Within HSE06 hybrid DFT, Sr3VAsO8 in R3m (remark: doubtful: it includes the strain energy of another functional's geometry) is found to have an excess enthalpy over a mechanical mixture of R-3m Sr3V2O8 and R-3m Sr3As2O8 of -0.283 meV per atom.